Calculated properties

Crystal, Case, Method, Remark, Energy of the conduction valley at K relative to the band edge (undoped host) [eV], Change on doping in the energy of the conduction valley at K relative to the band edge [eV]
2H-MoS2 (P63/mmc) with Ge on 2.08% of the S sites (7.7×10²⁰ cm⁻³), "bulk layered crystal, periodic array of neutral dopants, at the undoped r2SCAN+rVV10 lattice, no spin-orbit coupling", r²SCAN on r²SCAN+rVV10 geometries, not checked against measurements, 0.065, 0.036